Simulation summary

We ran GGA-PBEsol on aluminum arsenide in F$\bar{4}$3m ((111) biaxial tension, equal in-plane strains, zero out-of-plane normal stress) and found that its mean in-plane true stress (at 24% biaxial strain) is 13.7 GPa and its mean in-plane true stress (at 26% biaxial strain) is 13.5 GPa.
When zinc oxide in P6$_3$mc (hexagonal wurtzite, stretched by the same strain along both axes in (10$\bar{1}$0), thickness unconstrained) is calculated with GGA-PBEsol (remark: past the first instability in r2SCAN), the mean in-plane true stress (at 14% biaxial strain) is 21.7 GPa, the mean in-plane true stress (at 14.6% biaxial strain) is 21.7 GPa and the mean in-plane true stress (at 15% biaxial strain) is 21.5 GPa.